When interstitial Ru in diamond cubic Si (Fd-3m) (charge -1, spin 1/2, about D2d symmetry, nucleus: Si with 4 Si at 2.35 to 2.38 Å and 1 Ru at 2.68 Å, 2.68 Å from the atom with the most spin, mean of 2 alike) is calculated with r²SCAN on HSE06 geometries, the ∫(ρ↑ − ρ↓) dV over the atom's Voronoi cell is -0.002 electrons.